Calculated properties

Crystal & System & Functional & Remark & Binding energy (positive if bound) relative to interstitial H 5.8 Å into the amorphous InGaZn4O7 (Fermi level at the VBM of amorphous InGaZn4O7) [eV] & Binding energy (positive if bound) relative to interstitial H 5.8 Å into the amorphous InGaZn4O7 (Fermi level at mid-gap of amorphous InGaZn4O7) [eV] & Binding energy (positive if bound) relative to interstitial H 5.8 Å into the amorphous InGaZn4O7 (Fermi level at the CBM of amorphous InGaZn4O7) [eV] \\
\hline
H-decorated O vacancy near the interface of amorphous HfO₂ on amorphous InGaZn₄O₇ & 1.8 Å into the a-InGaZn₄O₇ from interface 1 & r²SCAN & one site in one model; a lower structure may be missing; the passivant doesn't stay bonded at the defect; its depth differs with its charge; not checked against measurements & 0.27 & 0.27 & 0.27 \\